Formula	Symmetry	Theory	Result
chalcopyrite ZnSiAs2	-	AMSET without the carriers' screening of phonons (r²SCAN's bands fitted to HSE06's, with spin-orbit coupling)	electron mobility at 600 K (AMSET) 208 cm²/(V s); AMSET power factor at 600 K and optimal electron doping 65.5 μW/(cm K²); n-type Seebeck coefficient S (10¹⁹ cm⁻³, 600 K, AMSET) -384 uV/K; peak dimensionless figure of merit for electron carriers at 600 K with an assumed phonon thermal conductivity κ_ph 1.69; AMSET electron mobility along the second-best axis at 600 K 213 cm²/(V s); inverse electron lifetime due to polar phonons in the impurity-free crystal at 600 K 21.3 per ps
chalcopyrite CuAlSe2	-	AMSET without the carriers' screening of phonons (r²SCAN's bands fitted to HSE06's, with spin-orbit coupling)	electron mobility at 600 K (AMSET) 223 cm²/(V s); AMSET power factor at 600 K and optimal electron doping 6.6 μW/(cm K²); n-type Seebeck coefficient S (10¹⁹ cm⁻³, 600 K, AMSET) -172 uV/K; peak dimensionless figure of merit for electron carriers at 600 K with an assumed phonon thermal conductivity κ_ph 0.31; AMSET electron mobility along the second-best axis at 600 K 216 cm²/(V s); inverse electron lifetime due to polar phonons in the impurity-free crystal at 600 K 41.1 per ps
Cu2S	P43212	AMSET without the carriers' screening of phonons (r²SCAN's bands fitted to HSE06's, with spin-orbit coupling)	electron mobility at 600 K (AMSET) 208 cm²/(V s); AMSET power factor at 600 K and optimal electron doping 12.1 μW/(cm K²); n-type Seebeck coefficient S (10¹⁹ cm⁻³, 600 K, AMSET) -211 uV/K; peak dimensionless figure of merit for electron carriers at 600 K with an assumed phonon thermal conductivity κ_ph 0.50; AMSET electron mobility along the second-best axis at 600 K 211 cm²/(V s); inverse electron lifetime due to polar phonons in the impurity-free crystal at 600 K 31.8 per ps
Ca9Sn3O2	P-3m1	AMSET without the carriers' screening of phonons (r²SCAN's bands fitted to HSE06's, with spin-orbit coupling)	electron mobility at 600 K (AMSET) 162 cm²/(V s); AMSET power factor at 600 K and optimal electron doping 17.2 μW/(cm K²); n-type Seebeck coefficient S (10¹⁹ cm⁻³, 600 K, AMSET) -250 uV/K; peak dimensionless figure of merit for electron carriers at 600 K with an assumed phonon thermal conductivity κ_ph 0.69; AMSET electron mobility along the second-best axis at 600 K 165 cm²/(V s); inverse electron lifetime due to polar phonons in the impurity-free crystal at 600 K 57.3 per ps
KAlTe2	I4/mcm	AMSET without the carriers' screening of phonons (r²SCAN's bands fitted to HSE06's, with spin-orbit coupling)	electron mobility at 600 K (AMSET) 31 cm²/(V s); AMSET power factor at 600 K and optimal electron doping 4.7 μW/(cm K²); n-type Seebeck coefficient S (10¹⁹ cm⁻³, 600 K, AMSET) -265 uV/K; peak dimensionless figure of merit for electron carriers at 600 K with an assumed phonon thermal conductivity κ_ph 0.22; AMSET electron mobility along the second-best axis at 600 K 29 cm²/(V s); inverse electron lifetime due to polar phonons in the impurity-free crystal at 600 K 156.8 per ps
Al2SiTe	I-42d	AMSET without the carriers' screening of phonons (r²SCAN's bands fitted to HSE06's, with spin-orbit coupling)	electron mobility at 600 K (AMSET) 77 cm²/(V s); AMSET power factor at 600 K and optimal electron doping 28.6 μW/(cm K²); n-type Seebeck coefficient S (10¹⁹ cm⁻³, 600 K, AMSET) -382 uV/K; peak dimensionless figure of merit for electron carriers at 600 K with an assumed phonon thermal conductivity κ_ph 0.98; AMSET electron mobility along the second-best axis at 600 K 89 cm²/(V s); inverse electron lifetime due to polar phonons in the impurity-free crystal at 600 K 45.4 per ps
MgBeSn2P4	I-4	AMSET without the carriers' screening of phonons (r²SCAN's bands fitted to HSE06's, with spin-orbit coupling)	electron mobility at 600 K (AMSET) 85 cm²/(V s); n-type Seebeck coefficient S (10¹⁹ cm⁻³, 600 K, AMSET) -394 uV/K; AMSET electron mobility along the second-best axis at 600 K 106 cm²/(V s); inverse electron lifetime due to polar phonons in the impurity-free crystal at 600 K 44.6 per ps; Fröhlich scattering fraction for electrons in the impurity-free crystal at 600 K 91 %; n-type power factor anisotropy at 600 K (AMSET, best-axis peak over worst-axis value at the same doping) 3.7
HgCd2Te3	Cc	AMSET without the carriers' screening of phonons (r²SCAN's bands fitted to HSE06's, with spin-orbit coupling)	electron mobility at 600 K (AMSET) 363 cm²/(V s); AMSET power factor at 600 K and optimal electron doping 3.9 μW/(cm K²); n-type Seebeck coefficient S (10¹⁹ cm⁻³, 600 K, AMSET) -98 uV/K; peak dimensionless figure of merit for electron carriers at 600 K with an assumed phonon thermal conductivity κ_ph 0.20; AMSET electron mobility along the second-best axis at 600 K 359 cm²/(V s); inverse electron lifetime due to polar phonons in the impurity-free crystal at 600 K 56.3 per ps